Ni3Se4O10Cl2 (C2/m), (010)-oriented surface, outermost layer NiCl2, subsurface 3 O, from the bulk band edges / HSE / electron affinity χ: 3.35 eV
Sr6Ga5N (R-3c), (0001)-oriented surface, outermost layer a half-occupied layer of Sr, subsurface Ga and, on the other side, outermost layer a half-occupied layer of Sr, subsurface 3 Ga / r²SCAN / averaged surface energy E_surf: 0.87 J/m2 / directionally averaged mean tensile surface stress f: 0.6 N/m